tetragonal FePtNi6 (P4/mmm), +1.12% shear strain between [100] and [001] / DFT (PBEsol) / density of states N(E) averaged over approximately E_F ± 0.2 eV: 1.229 states/eV per atom / spin polarisation near the Fermi level: -61.95 % / highest spin moment of any atom: 2.802 μ_B / strain energy: 0.601 meV/atom / shear component of the stress tensor: 1.558 GPa
Ga3AlO6 (R3) / DFT (PBEsol) / electron effective mass m*: 0.27 m_e
monoclinic P4O3S3 (C2) / optB88-vdW / theoretical minimum direct band gap: 2.386 eV
monoclinic RbKCoF5 (C2/m) / PBE+U / atomic volume: 16 A^3/atom